DFT results

amorphous InGaZnO4 (cooled at 270 K/ps), Zn atom (neighbours O at 1.98, 2.05, 2.09 and 2.33 Å; H at 1.74 Å; nearest metal In at 3.10 Å; 1.74 Å from the defect) at interstitial H (charge -1; as H on metal; nearest metals Zn at 1.7 Å, In at 2.0 Å, Zn at 2.1 Å, Ga at 2.7 Å and Ga at 3.4 Å) / LAK on r2SCAN geometries (remark: such values missed their lab check; a learned potential made the glass; usually not the lowest form at this charge; the sign means little, as η is near 1) / ⁶⁷Zn NMR quadrupolar coupling parameter C_Q: -20.6 MHz / ηQ: 0.95